Computed values

hydroxylated rutile SnO2(110) with 4.7 terminal OH and 4.7 μ-OH per nm², reaction O-H* + InMe2(dmp) → O-InMe(dmp)* + CH4 (first ligand exchange; dmp = 3-dimethylaminopropyl), 1.29 nm² supercell / transition-state theory on r²SCAN+rVV10 (remark: this method missed its lab check on barriers; a barrierless path may exist; a higher saddle may lie on the way; other bonds change too; sensitive to the slab's thickness) / log10 of the rate constant of crossing the barrier in s⁻¹ (from the adsorbed state, 100 °C) 9.7 / log10 of the rate constant of crossing the barrier in s⁻¹ (from the adsorbed state, 200 °C) 10.2 / log10 of the rate constant of crossing the barrier in s⁻¹ (from the adsorbed state, 300 °C) 10.6 / log10 of the rate constant of crossing the barrier in s⁻¹ (from the adsorbed state, 400 °C) 10.9
H-terminated Ge(111) (one H per surface Ge atom), etch step (*Ge)GeF3 + HF(g) + HF(g) → *GeH + GeF4(g) + HF(g) (HF breaking the last Ge-Ge back bond, with a second HF as the proton's relay; once the site has reacted with 2 HF), cell area 1.25 nm² / transition-state theory on rev-vdW-DF2//r²SCAN+rVV10 (remark: r2SCAN+rVV10 missed its lab check on barriers; other bonds change too; the products lie above the transition state) / log10 of the rate constant of crossing the barrier in s⁻¹ (from the adsorbed state, 25 °C) -19.8 / log10 of the rate constant of crossing the barrier in s⁻¹ (from the adsorbed state, 250 °C) -6.6 / log10 of the rate constant of crossing the barrier in s⁻¹ (from the adsorbed state, 600 °C) 0.5
clean Ge(001)-2×1, reaction P (second layer) + Ge (top layer) → P (top layer) + Ge (second layer) (direct exchange between the top two layers; the two bonded atoms swap places directly, with no adatom or vacancy to help), 2.56 nm² cell / transition-state theory on rev-vdW-DF2//r²SCAN+rVV10 (remark: not checked against measurements; its electronic state is in doubt; the reference surface relaxed to a lower form) / log10 of the rate constant of crossing the barrier in s⁻¹ (300 °C) 1.9 / log10 of the rate constant of crossing the barrier in s⁻¹ (400 °C) 3.6 / log10 of the rate constant of crossing the barrier in s⁻¹ (500 °C) 4.9
Nb(110) with 3.3×10¹⁴ Cl/cm² on its terrace, etch step *NbCl3 + *Cl → NbCl4(g) (the Nb is an adatom, and takes Cl from the terrace), 1.23 nm² supercell / transition-state theory on r²SCAN+rVV10 (remark: not checked against measurements; a higher saddle may lie on the way; the products lie above the transition state; the saddle may be that of another motion) / log10 of the rate constant of crossing the barrier in s⁻¹ (25 °C) 4.4 / log10 of the rate constant of crossing the barrier in s⁻¹ (250 °C) 8.0 / log10 of the rate constant of crossing the barrier in s⁻¹ (600 °C) 10.0
otherwise uncovered (10-10) surface of GaN, reaction CH3* + H* → CH4(g) (recombinative desorption) at two bonded surface atoms (B-CH3 and N-H), 1.32 nm² supercell / transition-state theory on r²SCAN+rVV10 (remark: this method missed its lab check on barriers) / log10 of the rate constant of crossing the barrier in s⁻¹ (700 °C) 3.1 / log10 of the rate constant of crossing the barrier in s⁻¹ (900 °C) 4.9 / log10 of the rate constant of crossing the barrier in s⁻¹ (1100 °C) 6.2
hydroxylated wz-ZnO(10-10) surface bearing 3.0 terminal and 3.0 bridging OH plus 3.0 H2O per nm², reaction O-H* + AlCl3 → O-AlCl2* + HCl (first ligand exchange), 1.34 nm² supercell / transition-state theory on r²SCAN+rVV10 (remark: this method missed its lab check on barriers; other bonds change too; the products lie above the transition state) / log10 of the rate constant of crossing the barrier in s⁻¹ (from an intermediate, 100 °C) 4.8 / log10 of the rate constant of crossing the barrier in s⁻¹ (from an intermediate, 200 °C) 6.6 / log10 of the rate constant of crossing the barrier in s⁻¹ (from an intermediate, 300 °C) 7.9 / log10 of the rate constant of crossing the barrier in s⁻¹ (from an intermediate, 400 °C) 8.7
α-cristobalite SiO2(101) with 4.9 single silanols per nm², reaction O-Mn(EtCp)* + HCOOH → O-Mn(O2CH)* + EtCpH (co-reactant's ligand exchange; following O-H* + Mn(EtCp)2 → O-Mn(EtCp)* + EtCpH; the grafted Mn is bonded to one O and one OH of the surface), 1.63 nm² cell / transition-state theory on HSE06-D3(BJ)//r²SCAN+rVV10 (remark: r2SCAN+rVV10 missed its lab check on barriers; the products lie above the transition state) / log10 of the rate constant of crossing the barrier in s⁻¹ (from the adsorbed state, 100 °C) 7.6 / log10 of the rate constant of crossing the barrier in s⁻¹ (from the adsorbed state, 200 °C) 8.8 / log10 of the rate constant of crossing the barrier in s⁻¹ (from the adsorbed state, 300 °C) 9.5 / log10 of the rate constant of crossing the barrier in s⁻¹ (from the adsorbed state, 400 °C) 10.1
otherwise uncovered (110) surface of GaSb, reaction Al(CH3)2* → AlCH3* + CH3* (decomposition of an adsorbed fragment; the group's CH3 moves to a surface Ga atom that is bonded to its site, and its Al atom bonds to a surface Ga atom that is bonded to its site) at two bonded surface atoms (Ga-CH3 and Sb-Al(CH3)2), 1.58 nm² supercell / transition-state theory on HSE06-D3(BJ)//r²SCAN+rVV10 (remark: r2SCAN+rVV10 missed its lab check on barriers; the surface rearranged as it relaxed) / log10 of the rate constant of crossing the barrier in s⁻¹ (from the start of the path, 400 °C) 7.8 / log10 of the rate constant of crossing the barrier in s⁻¹ (from the start of the path, 550 °C) 8.6 / log10 of the rate constant of crossing the barrier in s⁻¹ (from the start of the path, 700 °C) 9.2
hydroxylated m-ZrO2(-111) with 4.5 bridging OH per nm², reaction O-Zr(NMe2)3* → O-ZrH(NMe2)2* + MeN=CH2 (β-hydride elimination; following O-H* + Zr(NMe2)4 → O-Zr(NMe2)3* + HNMe2; the grafted Zr is bonded to two O of the surface), cell area 1.33 nm² / transition-state theory on RPBE//r²SCAN+rVV10 (remark: not checked against measurements) / log10 of the rate constant of crossing the barrier in s⁻¹ (100 °C) -13.5 / log10 of the rate constant of crossing the barrier in s⁻¹ (200 °C) -8.0 / log10 of the rate constant of crossing the barrier in s⁻¹ (300 °C) -4.4 / log10 of the rate constant of crossing the barrier in s⁻¹ (400 °C) -1.9
Al(111) clean surface, reaction OMe* → H2C=O* + H* (ligand's decomposition on a metal; following MeOH → OMe* + H), 1.10 nm² supercell / transition-state theory on rev-vdW-DF2//r²SCAN+rVV10 / log10 of the rate constant of crossing the barrier in s⁻¹ (100 °C) -10.0 / log10 of the rate constant of crossing the barrier in s⁻¹ (200 °C) -5.3 / log10 of the rate constant of crossing the barrier in s⁻¹ (300 °C) -2.2 / log10 of the rate constant of crossing the barrier in s⁻¹ (400 °C) 0.0
NH2/NH-terminated β-Si3N4(0001) (6.0 and 6.0 nm⁻², respectively), reaction N-H* + SiMe(OMe)3 → N-SiMe(OMe)2* + MeOH (first ligand exchange), cell area 1.50 nm² / transition-state theory on rev-vdW-DF2//r²SCAN+rVV10 (remark: r2SCAN+rVV10 missed its lab check on barriers; a higher saddle may lie on the way) / log10 of the rate constant of crossing the barrier in s⁻¹ (from the adsorbed state, 100 °C) -1.3 / log10 of the rate constant of crossing the barrier in s⁻¹ (from the adsorbed state, 200 °C) 1.4 / log10 of the rate constant of crossing the barrier in s⁻¹ (from the adsorbed state, 300 °C) 3.1 / log10 of the rate constant of crossing the barrier in s⁻¹ (from the adsorbed state, 400 °C) 4.4
hydroxylated bixbyite In2O3(111), with 3.4 bridging OH per nm², reaction O-H* + O-InCl2* → (O)2InCl* + HCl (later ligand exchange; following O-H* + InCl3 → O-InCl2* + HCl; the grafted In is bonded to one O and one OH of the surface), 1.78 nm² cell / transition-state theory on HSE06-D3(BJ)//r²SCAN+rVV10 (remark: r2SCAN+rVV10 missed its lab check on barriers; the products lie above the transition state) / log10 of the rate constant of crossing the barrier in s⁻¹ (100 °C) -18.2 / log10 of the rate constant of crossing the barrier in s⁻¹ (200 °C) -11.6 / log10 of the rate constant of crossing the barrier in s⁻¹ (300 °C) -7.2 / log10 of the rate constant of crossing the barrier in s⁻¹ (400 °C) -4.1
AlN(0001), with three F for every four top Al atoms, ligand transfer F* + BCl3 → Cl* + BFCl2, which hands Cl to a top Al atom (originally bonded to 3 N and 3 F), 1.33 nm² cell / transition-state theory on ωB97M-V//r²SCAN+rVV10 (remark: r2SCAN+rVV10 missed its lab check on barriers; a higher saddle may lie on the way; the polar slab has an unscreened field; the products lie above the transition state) / log10 of the rate constant of crossing the barrier in s⁻¹ (from the adsorbed state, 150 °C) 7.5 / log10 of the rate constant of crossing the barrier in s⁻¹ (from the adsorbed state, 250 °C) 8.6 / log10 of the rate constant of crossing the barrier in s⁻¹ (from the adsorbed state, 350 °C) 9.4
H-covered Si0.25Ge0.75(001)-2×1, strained to the lattice of Si (−3.0%), reaction H* + H* → H2(g) (recombinative desorption) at neighbouring atoms of two dimers in one row (Si-H and Si-H), cell area 2.36 nm² / transition-state theory on rev-vdW-DF2//r²SCAN+rVV10 (remark: r2SCAN+rVV10 missed its lab check on barriers; its electronic state is in doubt; one random arrangement of the alloy) / log10 of the rate constant of crossing the barrier in s⁻¹ (300 °C) -3.9 / log10 of the rate constant of crossing the barrier in s⁻¹ (400 °C) -1.2 / log10 of the rate constant of crossing the barrier in s⁻¹ (500 °C) 0.9
Si(110), with one H on each top Si atom, etch step (*Si)(*SiH)Si(OH)2 + H2O(g) + H2O(g) → (*Si)Si(OH)3 + *SiH2 + H2O(g) (H2O breaking the Si-Si chain bond, with a second H2O as the proton's relay; once the site has reacted with 1 H2O), 1.25 nm² cell / transition-state theory on rev-vdW-DF2//r²SCAN+rVV10 (remark: r2SCAN+rVV10 missed its lab check on barriers) / log10 of the rate constant of crossing the barrier in s⁻¹ (from the adsorbed state, 25 °C) -18.0 / log10 of the rate constant of crossing the barrier in s⁻¹ (from the adsorbed state, 250 °C) -5.6 / log10 of the rate constant of crossing the barrier in s⁻¹ (from the adsorbed state, 600 °C) 1.0
α-Al2O3(0001), hydroxylated, 15.3 bridging OH groups/nm², reaction O-H* + [Cu(iPr-amd)]2 → O-Cu2(iPr-amd)* + HiPr-amd (first ligand exchange; iPr-amd = N,N'-diisopropylacetamidinato), 1.37 nm² supercell / transition-state theory on r²SCAN+rVV10 (remark: this method missed its lab check on barriers; the products lie above the transition state) / log10 of the rate constant of crossing the barrier in s⁻¹ (from the adsorbed state, 100 °C) -7.9 / log10 of the rate constant of crossing the barrier in s⁻¹ (from the adsorbed state, 200 °C) -3.6 / log10 of the rate constant of crossing the barrier in s⁻¹ (from the adsorbed state, 300 °C) -0.8 / log10 of the rate constant of crossing the barrier in s⁻¹ (from the adsorbed state, 400 °C) 1.2
hydroxylated HfO2 (monoclinic) (-111), 2.3 terminal + 2.3 bridging OH/nm^2, reaction O-H* + FeCp2 → O-Fe(C5H5)* + CpH (first ligand exchange), 1.31 nm² supercell / transition-state theory on HSE06-D3(BJ)//r²SCAN+rVV10 (remark: r2SCAN+rVV10 missed its lab check on barriers; a spin crossing wasn't calculated; its electronic state is in doubt; the path was followed in a higher electronic state; this method's largest rise lies between other states) / log10 of the rate constant of crossing the barrier in s⁻¹ (from the adsorbed state, 100 °C) -9.1 / log10 of the rate constant of crossing the barrier in s⁻¹ (from the adsorbed state, 200 °C) -4.4 / log10 of the rate constant of crossing the barrier in s⁻¹ (from the adsorbed state, 300 °C) -1.2 / log10 of the rate constant of crossing the barrier in s⁻¹ (from the adsorbed state, 400 °C) 0.9
otherwise uncovered (110) surface of GaAs, reaction Cl* + H* → HCl(g) (recombinative desorption) at two bonded surface atoms (Ga-Cl and As-H), 1.35 nm² supercell / transition-state theory on ωB97M-V//r²SCAN+rVV10 (remark: r2SCAN+rVV10 missed its lab check on barriers) / log10 of the rate constant of crossing the barrier in s⁻¹ (400 °C) 1.4 / log10 of the rate constant of crossing the barrier in s⁻¹ (550 °C) 3.5 / log10 of the rate constant of crossing the barrier in s⁻¹ (700 °C) 5.0
amorphous InGaZnO4 with 6.9 OH per nm², reaction O-ZnMe* + H2O → O-Zn(OH)* + CH4 (co-reactant's ligand exchange; following O-H* + ZnMe2 → O-ZnMe* + CH4; the grafted Zn is bonded to two O of the surface), 1.16 nm² cell / transition-state theory on r²SCAN+rVV10 (remark: this method missed its lab check on barriers; a lower path may exist; one patch of a glass that a learned potential made; the barrier may be largely the molecule's release from another site) / log10 of the rate constant of crossing the barrier in s⁻¹ (from the adsorbed state, 400 °C) 2.9
uncovered GaP (110) crystal face, etch step *GaCl2 + Cl2(g) → *GaCl2-Cl + Cl (on 1 P), where Cl is shared with Ga (Cl2 splitting its Cl-Cl bond; once the site has reacted with 2 Cl2), cell area 1.25 nm² / transition-state theory on rev-vdW-DF2//r²SCAN+rVV10 (remark: not checked against measurements; a barrierless path may exist; a higher saddle may lie on the way; a lower path may exist; the molecule first splits at other atoms; the saddle covers only a later part of the step) / log10 of the rate constant of crossing the barrier in s⁻¹ (from the start of the path, 25 °C) 7.6 / log10 of the rate constant of crossing the barrier in s⁻¹ (from the start of the path, 250 °C) 9.7 / log10 of the rate constant of crossing the barrier in s⁻¹ (from the start of the path, 600 °C) 10.8
otherwise clean Si(001)-2×1, with its top layer of Ge, reaction SiHCl2* → SiHCl* + Cl* (decomposition of an adsorbed fragment; the group's Cl moves to a surface Ge atom that is three or more bonds from its site, and its Si atom bonds to a surface Ge atom that is two bonds from its site) at the two atoms of one dimer (Ge-SiHCl2 and Ge-H), 2.36 nm² cell / transition-state theory on RPBE//r²SCAN+rVV10 (remark: r2SCAN+rVV10 missed its lab check on barriers; the reference surface relaxed to a lower form) / log10 of the rate constant of crossing the barrier in s⁻¹ (400 °C) 5.8 / log10 of the rate constant of crossing the barrier in s⁻¹ (600 °C) 7.3 / log10 of the rate constant of crossing the barrier in s⁻¹ (800 °C) 8.3 / log10 of the rate constant of crossing the barrier in s⁻¹ (1000 °C) 8.9
Al0.5Ga0.5N(0001) with H covering the rest of the surface, reaction NH2* + H* → NH3(g) (recombinative desorption) at two neighbouring top atoms (Ga-NH2 and Ga-H), θ(H) = 3/4 of atop sites, 1.02 nm² surface cell / transition-state theory on RPBE//r²SCAN+rVV10 (remark: r2SCAN+rVV10 missed its lab check on barriers; one random arrangement of the alloy; the products lie above the transition state; the surface rearranged as it relaxed) / log10 of the rate constant of crossing the barrier in s⁻¹ (from the start of the path, 700 °C) 5.7 / log10 of the rate constant of crossing the barrier in s⁻¹ (from the start of the path, 900 °C) 7.1 / log10 of the rate constant of crossing the barrier in s⁻¹ (from the start of the path, 1100 °C) 8.1
zinc-blende ZnS(110) with one H2S per top-layer Zn, one third dissociated into SH and H, etch step *Zn + *SH + HCl(g) + H2O(g) → *Zn-Cl + H2O(g) + H2S(g) (HCl turning SH into H2S, with H2O as the proton's relay), 1.22 nm² supercell / transition-state theory on ωB97M-V//r²SCAN+rVV10 (remark: not checked against measurements; the reference surface relaxed to a lower form) / log10 of the rate constant of crossing the barrier in s⁻¹ (from the adsorbed state, 25 °C) 4.8 / log10 of the rate constant of crossing the barrier in s⁻¹ (from the adsorbed state, 250 °C) 8.7 / log10 of the rate constant of crossing the barrier in s⁻¹ (from the adsorbed state, 600 °C) 10.9
otherwise uncovered (110) surface of InP, reaction CH3* → CH2* + H* (decomposition of an adsorbed fragment; the group's H moves to a surface P atom that is three or more bonds from its site, and its C atom bonds to a surface In atom that is two bonds from its site) at two bonded surface atoms (In-CH3 and P-H), 1.47 nm² supercell / transition-state theory on RPBE//r²SCAN+rVV10 (remark: r2SCAN+rVV10 missed its lab check on barriers) / log10 of the rate constant of crossing the barrier in s⁻¹ (400 °C) -7.9 / log10 of the rate constant of crossing the barrier in s⁻¹ (550 °C) -4.2 / log10 of the rate constant of crossing the barrier in s⁻¹ (700 °C) -1.6